When the gas-phase reaction [Be(NEt2)2]2 → 2 Be(NEt2)2 is calculated with ωB97M(2)//PBE0-D3(BJ) (remark: not checked against measurements), the ΔH_diss(298 K) is 206.9 kJ/mol.

When the gas-phase reaction [LaMe3]2 → 2 LaMe3 is calculated with PBE0-D3(BJ) (remark: not checked against measurements), the ΔH_diss(298 K) is 220.9 kJ/mol and the reaction entropy change at 298 K, 1 bar is 191 J/(mol K).

When the gas-phase reaction [BMe2(NEt2)]2 → 2 BMe2(NEt2) is calculated with PBE0-D3(BJ) (remark: not checked against measurements), the ΔH_diss(298 K) is 14.8 kJ/mol and the reaction entropy change at 298 K, 1 bar is 288 J/(mol K).

We ran r2SCAN-D4//PBE0-D3(BJ) on the gas-phase reaction [GaHMe2]2 → 2 GaHMe2 (remark: not checked against measurements) and found that its ΔH_diss(298 K) is 107.9 kJ/mol.

We ran CCSD(T)//PBE0-D3(BJ) on the gas-phase reaction [CdH2]2 → 2 CdH2 (remark: not checked against measurements; the dimer is a loose pair) and found that its ΔH_diss(298 K) is 23.3 kJ/mol.

We ran RPBE//PBE0-D3(BJ) on the gas-phase reaction Cu2(Me-amd)2 → 2 Cu(Me-amd) (Me-amd: N,N'-dimethylacetamidinate) (remark: not checked against measurements) and found that its dissociation enthalpy ΔH_diss at 298 K is 363.5 kJ/mol.

We ran CCSD(T)//PBE0-D3(BJ) on the gas-phase reaction [InCl2(OMe)]2 → 2 InCl2(OMe) (remark: not checked against measurements) and found that its ΔH_diss(298 K) is 242.9 kJ/mol.

When the gas-phase reaction [GaF3]2 → 2 GaF3 is calculated with ωB97M-V//PBE0-D3(BJ), the ΔH_diss(298 K) is 168.2 kJ/mol, the ΔG_rxn at 298 K and 1 bar is 119 kJ/mol, the ΔG_rxn at 500 K and 1 bar is 84 kJ/mol and the ΔG_rxn at 700 K and 1 bar is 50 kJ/mol.

When the gas-phase reaction [MnCl2]2 → 2 MnCl2 is calculated with ωB97M(2)//PBE0-D3(BJ) (remark: not checked against measurements; a ground state's spin is unsure), the ΔH_diss(298 K) is 147.7 kJ/mol.

When the gas-phase reaction [MoH4]2 → 2 MoH4 is calculated with ωB97M(2)//PBE0-D3(BJ) (remark: not checked against measurements; far from the other functionals), the ΔH_diss(298 K) is 269.9 kJ/mol.

We ran PBE0-D3(BJ) on the gas-phase reaction [AlMe2(NEtMe)]2 → 2 AlMe2(NEtMe) (remark: not checked against measurements) and found that its ΔH_diss(298 K) is 231.7 kJ/mol and its reaction entropy change at 298 K, 1 bar is 247 J/(mol K).

When the gas-phase reaction W2O2Cl8 → 2 WOCl4 is calculated with ωB97M(2)//PBE0-D3(BJ) (remark: not checked against measurements), the dissociation enthalpy ΔH_diss at 298 K is 53.2 kJ/mol.